With HSE06, we obtain for the (011) surface of PbC₂O₄·2H₂O (space group Pnma, #62) (outermost layer H (out of OH), subsurface O (out of OH) and H, from the bulk band edges) an electron affinity χ of 2.21 eV. With r2SCAN, we obtain for the (100) surface of antiferroelectric KCN (outermost layer KCN, subsurface KCN, from the bulk band edges) an electron affinity χ of 0.70 eV. With HSE06, we obtain for the (111) surface of Mg₅NiO₆ (space group C2/m, #12) (outermost layer Mg₂O₂, subsurface MgNiO₂, from the bulk band edges) an electron affinity χ of 0.18 eV. With r2SCAN, we obtain for the (100) surface of ordered Cd₀.₅Zn₀.₅S (space group Pmc2₁, #26) (outermost layer CdS, subsurface ZnS, from the bulk band edges) an electron affinity χ of 4.02 eV. With r²SCAN+rVV10, we obtain for the (021) surface of C10H14CdN4O4 (space group P-1) (ending in N over H, from the bulk band edges) an electron affinity χ of 1.78 eV. Calculations on the (100) surface of MnFe(PO₄)₂ (space group Pmn2₁, #31) (outermost layer 2 O, subsurface MnFeP₂O₄, from the bulk band edges) with r²SCAN+U yield an electron affinity χ of 6.62 eV. Calculations on the (110) surface of Hg2GeSiP4 (space group I-4) (ending in P over HgSi, from the bulk band edges) with r2SCAN yield an electron affinity χ of 4.28 eV. Calculations on the (100) surface of K₂Y₄Cu₄Se₉ (space group C2/m, #12) (outermost layer half a plane of Se, subsurface K, from the bulk band edges) with HSE06 yield an electron affinity χ of 3.12 eV. Calculations on the (11-1) surface of Cu2Ga2TeSe3 (space group C2) (ending in GaSe2 over Cu, from the bulk band edges) with r2SCAN yield an electron affinity χ of 4.48 eV. With r²SCAN+rVV10, we obtain for the (110) surface of ZnIn2SnSb4 (space group I-42m) (ending in ZnSnSb2 over Sb, from the bulk band edges) an electron affinity χ of 4.62 eV. Calculations on the (011̄) surface of BaCuP₂O₇ (space group P1̄, #2) (outermost layer O, subsurface O, Ba and CuPO₂, from the bulk band edges) with r2SCAN yield an electron affinity χ of 4.39 eV. Calculations on the (101) surface of AgC₅O₃NH₄S (space group C2, #5) (outermost layer O, subsurface H, from the bulk band edges) with r²SCAN+rVV10 yield an electron affinity χ of 3.47 eV. Calculations on the (010) surface of Sn(SCN)F (space group Pnma, #62) (outermost layer Sn(SCN)F, subsurface Sn(SCN)F, from the bulk band edges) with HSE06 yield an electron affinity χ of 2.44 eV. With HSE06, we obtain for the (001) surface of Ag₂Ti₂P₂S₁₁ (space group Pnma, #62) (outermost layer 2 S, subsurface 2 Ag, from the bulk band edges) an electron affinity χ of 4.64 eV. With HSE06, we obtain for the (110) surface of CuBe2GaS4 (space group I-42m) (ending in Be2S2 over CuGaS2, from the bulk band edges) an electron affinity χ of 3.09 eV. Calculations on the (110) surface of Ni₅O₈ (space group C2/m, #12) (outermost layer O, subsurface O and Ni, from the bulk band edges) with r²SCAN+U yield an electron affinity χ of 5.41 eV. Calculations on the (01-18) surface of ZnAlPSe (space group R3m) (ending in ZnAlPSe over ZnAlPSe, from the bulk band edges) with HSE06 yield an electron affinity χ of 3.46 eV. With r2SCAN, we obtain for the (001) surface of Ag₂CuPSe₄ (space group I4̄, #82) (outermost layer Ag (out of AgCu), subsurface 2 Se, from the bulk band edges) an electron affinity χ of 4.36 eV. With r²SCAN+U, we obtain for the (001) surface of Ca₂MnTa₂O₈ (space group C2/c, #15) (outermost layer half a plane of O, subsurface 2 O, O, Ca₂MnTa₂, O, 2 O, 2 O and 2 O, from the bulk band edges) an electron affinity χ of 2.44 eV. Calculations on the (010) surface of LiSrP3O9 (space group P-1) (ending in O over O, O and P, from the bulk band edges) with HSE06 yield an electron affinity χ of 1.91 eV. Calculations on the (110) surface of ordered BaZr₀.₁₂₅Ti₀.₈₇₅O₃ (space group I4mm, #107) (outermost layer half a plane of O, subsurface Ba₄ZrTi₃O₄, from the bulk band edges) with r2SCAN yield an electron affinity χ of 3.98 eV. With r²SCAN+rVV10, we obtain for the (100) surface of MgTe (space group F4̄3m, #216) (outermost layer half a plane of Mg, subsurface Te, from the bulk band edges) an electron affinity χ of 4.13 eV. Calculations on the (100) surface of cubic RbNiF₃ (outermost layer NiF₂, subsurface RbF, from the bulk band edges) with r²SCAN+U yield an electron affinity χ of 2.78 eV. Calculations on the (100) surface of Ba7SrTi8O24 (space group I4mm) (ending in half a plane of Ti8O16 over Ba7SrO8, from the bulk band edges) with HSE06 yield an electron affinity χ of 2.84 eV. Calculations on the (110) surface of Ca₂PtO₄ (space group Pbam, #55) (outermost layer Ca, subsurface O, from the bulk band edges) with HSE06 yield an electron affinity χ of 1.14 eV. With HSE06, we obtain for the (100) surface of Ba₄Mg(CN₂)₄F₂ (space group P2₁/c, #14) (outermost layer N, subsurface C, from the bulk band edges) an electron affinity χ of 1.44 eV. With HSE06, we obtain for the (101) surface of CuBe2GaSe4 (space group I-42m) (ending in half a plane of Cu over Se, from the bulk band edges) an electron affinity χ of 3.02 eV. Calculations on the (111̄) surface of LuYO₃ (space group C2, #5) (outermost layer O, subsurface LuO, O and 2 Y, from the bulk band edges) with HSE06 yield an electron affinity χ of 0.26 eV. In experiments on SiO2 (phase not stated), the electron affinity is 0.9 eV. With r2SCAN, we obtain for the (101) surface of alpha-cristobalite SiO2 (space group P41212) (ending in O over SiO, from the bulk band edges) an electron affinity χ of 1.40 eV. Calculations on the (011) surface of HgC₄N₃H₅Cl₂ (space group P2₁/m, #11) (outermost layer H (out of NH₂), subsurface HCl (out of HCl₂), 2 C (out of C₃N), HgCNH (out of HgC₂N₂H₂), CN (out of C₃N), 2 Cl (out of HCl₂), NH (out of NH₂) and H, from the bulk band edges) with r²SCAN+rVV10 yield an electron affinity χ of 3.01 eV. Calculations on the (100) surface of MgCo2S4 (space group Fd-3m) (ending in half a plane of Mg over 2 S, from the bulk band edges) with r2SCAN yield an electron affinity χ of 5.19 eV. Calculations on the (0001) surface of ordered Ga₀.₅Al₁.₅O₃ (space group R3̄, #148) (outermost layer Ga, subsurface 3 O, from the bulk band edges) with HSE06 yield an electron affinity χ of 0.34 eV.